Calculations on a Zn atom (bonded to 4 O; 3.28 Å from the defect) at an O vacancy (charge 0; the missing O was bonded to 2 In and 1 Ga; nearest metals In at 1.5 Å, In at 2.0 Å, Ga at 2.9 Å, Ga at 3.2 Å and In at 3.2 Å) in amorphous InGaZnO4 of low density (5.53 g/cm³) with HSE06 on r2SCAN geometries (remark: such values missed their lab check; a learned potential made the glass; the sign means little, as η is near 1) yield a ⁶⁷Zn C_Q of -48.3 MHz.
Calculations on a Zn atom (bonded to 3 O; to 4 O without the defect; 2.76 Å from the defect) at interstitial H (charge -1; as a hydroxyl; nearest metals In at 2.4 Å, Zn at 2.5 Å, Zn at 2.6 Å, Zn at 2.8 Å and Zn at 2.9 Å) in amorphous ternary oxide containing indium and zinc in a mole ratio of 1 to 3 with r²SCAN (remark: such values missed their lab check; a learned potential made the glass; it may ionize in a larger cell; metals trap two of the electrons, and in HSE06 such forms are almost never as stable as charge +1; includes a lasting rearrangement of the glass; the sign means little, as η is near 1) yield a ⁶⁷Zn C_Q of -20.0 MHz and an asymmetry parameter η of the electric field gradient tensor of 0.94.
With HSE06 on r2SCAN geometries, we obtain for a Zn atom (bonded to 4 O; 1.97 Å from the defect) at an O vacancy (charge 0; the missing O was bonded to 1 In, 1 Ga and 1 Zn; nearest metals In at 1.9 Å, Zn at 2.0 Å, Ga at 2.0 Å, Zn at 3.2 Å and Zn at 3.3 Å) in amorphous In-Ga-Zn oxide (In:Ga:Zn = 1:1:4) (remark: such values missed their lab check; a learned potential made the glass; it may ionize in a larger cell) a ⁶⁷Zn C_Q of 17.2 MHz.
With LAK on r2SCAN geometries, we obtain for a Zn atom (bonded to 4 O; 3.84 Å from the defect) at an O vacancy holding one H (charge -1; as H on metal; the missing O was bonded to 2 In and 2 Zn; nearest metals Zn at 2.0 Å, Zn at 2.1 Å, In at 2.1 Å, In at 2.3 Å and In at 3.7 Å) in amorphous In-Ga-Zn oxide (In:Ga:Zn = 5:1:6) (remark: such values missed their lab check; a learned potential made the glass; metals trap two of the electrons, and in HSE06 such forms are almost never as stable as charge +1; includes a lasting rearrangement of the glass) a ⁶⁷Zn C_Q of -21.3 MHz.
Calculations on a Zn atom (bonded to 4 O at 1.92 to 2.03 Å) in a-InGaZnO (In:Ga:Zn = 4:2:3) (defect-free, melt-quenched sample 2) with r²SCAN (remark: such values missed their lab check; a learned potential made the glass) yield a ⁶⁷Zn C_Q of 17.1 MHz and an asymmetry parameter η of the electric field gradient tensor of 0.86.
Calculations on a Zn atom (neighbours O at 1.90, 1.93, 1.94 and 2.05 Å; nearest metal Zn at 2.81 Å; 3.14 Å from the defect) at interstitial H (charge +1; as a hydroxyl; nearest metals Zn at 2.3 Å, Zn at 2.5 Å, In at 2.7 Å, Zn at 2.7 Å and In at 2.9 Å) in amorphous ternary oxide containing indium and zinc in a mole ratio of 1 to 1 with r²SCAN (remark: such values missed their lab check; a learned potential made the glass; includes a lasting rearrangement of the glass) yield a ⁶⁷Zn C_Q of 26.8 MHz and an asymmetry parameter η of the electric field gradient tensor of 0.58.
Calculations on a Zn atom (bonded to 4 O at 1.88 to 2.07 Å) in amorphous ternary oxide containing gallium and zinc in a mole ratio of 1 to 1 (defect-free, melt-quenched sample 2) with LAK on r2SCAN geometries (remark: such values missed their lab check; a learned potential made the glass) yield a ⁶⁷Zn C_Q of -23.2 MHz.
With r2SCAN with semicore states, we obtain for a Zn atom (bonded to 3 O at 1.94 to 1.95 Å) in amorphous ternary oxide containing indium and zinc in a mole ratio of 1 to 2 (defect-free, melt-quenched sample 2) (remark: such values missed their lab check; a learned potential made the glass) a ⁶⁷Zn C_Q of 50.4 MHz.
Calculations on a Zn atom (bonded to 4 O; 3.21 Å from the defect) at an O vacancy (charge 0; the missing O was bonded to 1 In and 2 Zn; nearest metals Zn at 1.6 Å, Zn at 1.7 Å, In at 1.9 Å, Zn at 3.0 Å and Zn at 3.0 Å) in a-InGaZnO (In:Ga:Zn = 1:3:6) with r²SCAN (remark: such values missed their lab check; a learned potential made the glass; the sign means little, as η is near 1) yield a ⁶⁷Zn C_Q of -20.1 MHz and an asymmetry parameter η of the electric field gradient tensor of 1.
With HSE06 on r2SCAN geometries, we obtain for a Zn atom (bonded to 4 O; 3.54 Å from the defect) at interstitial H (charge -1; as H on metal; nearest metals Zn at 1.7 Å, Zn at 1.8 Å, Zn at 1.9 Å, Ga at 3.1 Å and Ga at 3.5 Å) in amorphous Ga-Zn oxide (Ga:Zn = 2:1) (remark: such values missed their lab check; a learned potential made the glass; usually not the lowest form at this charge; includes a lasting rearrangement of the glass) a ⁶⁷Zn C_Q of 9.3 MHz.
With r²SCAN, we obtain for a Zn atom (bonded to 4 O; 2.99 Å from the defect) at interstitial H (charge -1; as a hydroxyl; nearest metals Zn at 2.3 Å, Zn at 2.5 Å, In at 2.8 Å, In at 2.8 Å and Zn at 2.9 Å) in a-InGaZnO (In:Ga:Zn = 3:1:2) (remark: such values missed their lab check; a learned potential made the glass; it may ionize in a larger cell; metals trap two of the electrons, and in HSE06 such forms are almost never as stable as charge +1) a ⁶⁷Zn C_Q of -9.3 MHz and an asymmetry parameter η of the electric field gradient tensor of 0.30.
With r²SCAN, we obtain for a Zn atom (bonded to 4 O at 1.91 to 2.05 Å) in a-InGaZnO (In:Ga:Zn = 1:1:2) (defect-free, melt-quenched sample 6) (remark: such values missed their lab check; a learned potential made the glass) a ⁶⁷Zn C_Q of -17.1 MHz and an asymmetry parameter η of the electric field gradient tensor of 0.72.
With LAK on r2SCAN geometries, we obtain for a Zn atom (bonded to 5 O; 3.92 Å from the defect) at an O vacancy (charge +2; the missing O was bonded to 1 In and 3 Zn; nearest metals Zn at 2.0 Å, Zn at 2.0 Å, Zn at 2.3 Å, In at 2.7 Å and In at 3.3 Å) in amorphous ternary oxide containing indium and zinc in a mole ratio of 2 to 1 (remark: such values missed their lab check; a learned potential made the glass) a ⁶⁷Zn C_Q of 8.2 MHz.
With LAK on r2SCAN geometries, we obtain for a Zn atom (bonded to 5 O at 1.99 to 2.36 Å) in amorphous ternary oxide containing indium and zinc in a mole ratio of 1 to 5 (defect-free, melt-quenched sample 1) (remark: such values missed their lab check; a learned potential made the glass) a ⁶⁷Zn C_Q of 26.4 MHz.
With r²SCAN, we obtain for a Zn atom (bonded to 4 O; 2.05 Å from the defect) at an O vacancy (charge +2; the missing O was bonded to 2 In, 1 Ga and 1 Zn; nearest metals Zn at 2.0 Å, Ga at 2.4 Å, In at 2.4 Å, In at 2.4 Å and Zn at 3.2 Å) in a-InGaZnO (In:Ga:Zn = 2:1:2) (remark: such values missed their lab check; a learned potential made the glass; includes a lasting rearrangement of the glass) a ⁶⁷Zn C_Q of 30.4 MHz and an asymmetry parameter η of the electric field gradient tensor of 0.63.
With HSE06 on r2SCAN geometries, we obtain for a Zn atom (bonded to 4 O at 1.88 to 2.12 Å) in amorphous ternary oxide containing gallium and zinc in a mole ratio of 1 to 5 (defect-free, melt-quenched sample 2) (remark: such values missed their lab check; a learned potential made the glass; the sign means little, as η is near 1) a ⁶⁷Zn C_Q of -33.3 MHz.